Computed values

Formula & System & Functional & Remark & Result \\
\hline
otherwise H-saturated Si(110) & reaction BCl3(g) → BCl2* + Cl* (dissociative adsorption) at two bonded surface atoms (bare Si and bare Si), 1.25 nm² cell & HSE06-D3(BJ)//r2SCAN+rVV10 & not checked against measurements & ΔE$_{ads}$ before reaction (negative if bound) -0.48 eV; energy of reaction, from isolated reactants to product -2.42 eV \\
amorphous InGaZnO$_{4}$ with an OH coverage of 6.9 nm⁻² & etch step *In + *OH + HBr(g) → *In-Br + H2O(g) (HBr turning OH into H2O, with its Br going to In), 1.16 nm² cell & r2SCAN+rVV10 & not checked against measurements; one patch of a glass that a learned potential made; the surface is metastable, as it has a lower form & adsorption energy of the reactant in the initial state, negative when bound -0.47 eV; E$_{rxn}$, isolated reactants to isolated products -1.26 eV; reaction energy to the adsorbed products, referenced to the separated reactants, excluding desorption -1.70 eV; E$_{des}$ of the gaseous product 0.44 eV \\
Si$_{0.25}$Ge$_{0.75}$(001)-(2×1), clean surface & reaction PH3(g) → PH2* + H* (dissociative adsorption) at the two atoms of one dimer (bare Si and bare Si), 2.51 nm² cell & r2SCAN+rVV10 & not checked against measurements; one random arrangement of the alloy & ΔE$_{ads}$ before reaction (negative if bound) -1.29 eV; energy of reaction, from isolated reactants to product -2.33 eV \\
β-Si$_{3}$N$_{4}$(0001) with mixed NH$_{2}$ (6.0 per nm²) and NH (6.0 per nm²) termination & reaction N-Zr(C5H5)(NMe2)2* + NH3 → N-Zr(C5H5)(NH2)(NMe2)* + HNMe2 (co-reactant's ligand exchange; following N-H* + ZrCp(NMe2)3 → N-Zr(C5H5)(NMe2)2* + HNMe2; the grafted Zr is bonded to one NH of the surface), 1.50 nm² cell & HSE06-D3(BJ)//r2SCAN+rVV10 & not checked against measurements & ΔE$_{ads}$ before reaction (negative if bound) -0.32 eV; energy of reaction between isolated reactants and isolated products 0.14 eV; reaction energy from separated reactants to separated products, best site found -0.10 eV; reaction energy to the adsorbed product state, referenced to the separated reactants, before desorption 0.10 eV; product desorption energy 0.04 eV \\
hydroxylated (101) face of α-cristobalite (SiO$_{2}$) bearing 4.9 Q³ silanols per nm² & etch step (*O)2TiF2 + H2O(g) → (*O)TiF2(OH) + *OH (H2O breaking the Ti-O back bond; once the site has reacted with 1 HF; Ti in place of the reacting Si atom; the site also has a dative bond to *OH), 1.63 nm² cell & HSE06-D3(BJ)//r2SCAN+rVV10 with a ωB97M-V cluster correction & not checked against measurements & energy of adsorption before reaction (negative = favourable) -0.68 eV; ΔE$_{rxn}$ from isolated reactants to product 0.09 eV \\
MgF2(110) & ligand transfer F* + SiHCl(CH3)2 → Cl* + SiHF(CH3)2, which hands Cl to a top Mg atom (originally bonded to 5 F), 1.58 nm² cell & r2SCAN+rVV10 & not checked against measurements & adsorption energy of the reactant in the initial state, negative when bound -1.01 eV; reaction energy to the adsorbed products, referenced to the separated reactants, excluding desorption -0.62 eV \\
Ge(100)-(2×1), with one H on each dimer atom & etch step (*Ge)2(*GeH)GeH + CF2(g) → (*Ge)2GeH-CF2-*GeH (CF2 inserting into the Ge-Ge dimer bond), 1.28 nm² cell & RPBE//r2SCAN+rVV10 & not checked against measurements & energy of adsorption before reaction (negative = favourable) 0.12 eV; ΔE$_{rxn}$ from isolated reactants to product -1.43 eV \\
hydroxylated anatase TiO2(001), with 4.7 terminal OH per nm² & etch step HBr(g) → Br (on 1 Ti) + H (on 1 O) (HBr splitting its H-Br bond, starting over Ti and O), 1.28 nm² cell & r2SCAN+rVV10 & not checked against measurements & adsorption energy of the reactant in the initial state, negative when bound -0.29 eV; reaction energy referenced to the separated reactants -0.54 eV \\